{"compound": "GeI4 adsorbed on silanol-terminated α-cristobalite SiO2(101), 4.9 single (non-geminal) silanols per nm²", "system": "adsorbed without dissociation, 0.61/nm²", "method": "r2SCAN+rVV10", "net Bader charge on the adsorbate [e]": 0.09, "vacuum level shift on adsorption [eV]": -0.27}
{"compound": "HF adsorbed on graphite(0001)", "system": "adsorbed without dissociation, 0.77/nm²", "method": "r2SCAN+rVV10", "net Bader charge on the adsorbate [e]": -0.03, "work function change on adsorption [eV]": 0.54}
{"compound": "BCl3 adsorbed on W(110), with half a layer of O in threefold hollows (2×1)", "system": "coverage 0.88 per nm², intact", "method": "r2SCAN+rVV10", "remark": "at best metastable, as a reacted form is lower in r2SCAN+rVV10", "net Bader charge on the adsorbate [e]": 0.17, "work function change on adsorption [eV]": 0.08}
{"compound": "adsorbed C atom on O-precovered Ru(10-15), O precoverage 14.8 × 10¹⁴ cm⁻²", "system": "lateral cell area: 1.35 nm²", "method": "rev-vdW-DF2", "remark": "the surface itself rearranges; the layer rearranges into a higher form than its reference, and a lower one may exist; the search may have missed a lower arrangement of the layer", "net Bader charge on the adsorbate [e]": -0.69, "work function change on adsorption [eV]": -0.33, "highest harmonic wavenumber of the adsorbate [cm-1]": 619}
{"compound": "AlCl3 adsorbed on Si(111), with one F on each top Si atom", "system": "coverage 0.87 per nm², intact", "method": "r2SCAN+rVV10", "remark": "an idealized termination; some Bader basins are ill defined", "net Bader charge on the adsorbate [e]": 0.06}
{"compound": "Al(acac)(CH3) adsorbed on Mo(110)", "system": "acac: acetylacetonate", "method": "rev-vdW-DF2", "net Bader charge on the adsorbate [e]": -0.87, "work function change on adsorption (one adsorbate per 1.12 nm²) [eV]": -0.83, "highest harmonic wavenumber of the adsorbate [cm-1]": 3070}
{"compound": "SiI3 adsorbed on Si-terminated ZrSi2(021) (axes c < a < b)", "method": "rev-vdW-DF2", "remark": "some starts fell apart, so it may be short-lived", "net Bader charge on the adsorbate [e]": -0.42, "work function change on adsorption (one adsorbate per 0.92 nm²) [eV]": -0.47, "highest harmonic wavenumber of the adsorbate [cm-1]": 385}
{"compound": "Ni(acac) adsorbed on Ni(111)", "system": "acac: acetylacetonate", "method": "rev-vdW-DF2", "net Bader charge on the adsorbate [e]": -0.07, "work function change on adsorption (one adsorbate per 0.85 nm²) [eV]": -1.31, "highest harmonic wavenumber of the adsorbate [cm-1]": 3111}
{"compound": "CCHCHC/γ-TiAl(110) (Al-terminated)", "method": "rev-vdW-DF2", "net Bader charge on the adsorbate [e]": -3.61, "work function change on adsorption (one adsorbate per 1.37 nm²) [eV]": -0.18, "highest harmonic wavenumber of the adsorbate [cm-1]": 3002}
{"compound": "Ti(CH3)F3 on Al-terminated Al3Ti(110)", "method": "rev-vdW-DF2", "net Bader charge on the adsorbate [e]": -1.95, "work function change on adsorption (one adsorbate per 1.4 nm²) [eV]": -0.03, "highest harmonic wavenumber of the adsorbate [cm-1]": 3004}
{"compound": "EtSH adsorbed on bare bixbyite Y2O3(111)", "system": "adsorbed without dissociation, 0.52/nm²", "method": "r2SCAN+rVV10", "remark": "at best metastable, as a reacted form is lower in r2SCAN+rVV10", "net Bader charge on the adsorbate [e]": -0.01, "vacuum level shift on adsorption [eV]": -0.39}
{"compound": "1-methoxy-2-methyl-2-propanol adsorbed on hydroxylated α-Al2O3(0001), with 15.3 bridging OH per nm²", "system": "adsorbed without dissociation, 0.73/nm²", "method": "r2SCAN+rVV10", "net Bader charge on the adsorbate [e]": -0.03, "vacuum level shift on adsorption [eV]": -0.22}
{"compound": "ClF3/OH:4H-SiC(0001), with each top-layer Si bonded to a single OH", "system": "adsorbed without dissociation, 1.02/nm²", "method": "r2SCAN+rVV10", "remark": "an idealized termination", "net Bader charge on the adsorbate [e]": -0.09, "vacuum level shift on adsorption [eV]": 0.42}
{"compound": "SiCl2OCH3 adsorbed on Si-terminated NbSi2(10-12)", "method": "rev-vdW-DF2", "net Bader charge on the adsorbate [e]": -0.66, "work function change on adsorption (one adsorbate per 1.53 nm²) [eV]": -0.15, "highest harmonic wavenumber of the adsorbate [cm-1]": 3065}
{"compound": "CH3NH adsorbed on the Al/Ni-terminated NiAl(110) surface", "method": "rev-vdW-DF2", "net Bader charge on the adsorbate [e]": -0.66, "work function change on adsorption (one adsorbate per 0.94 nm²) [eV]": -0.53, "highest harmonic wavenumber of the adsorbate [cm-1]": 3340}
{"compound": "atomic O adsorbed on bare monoclinic HfO2(001)", "system": "coverage 0.95 per nm²", "method": "r2SCAN+rVV10", "remark": "the surface is metastable, as it has a lower form", "net Bader charge on the adsorbate [e]": -0.70, "vacuum level shift on adsorption [eV]": 0.10, "magnitude of the adsorbate's Hirshfeld spin moment [μB]": 0.00}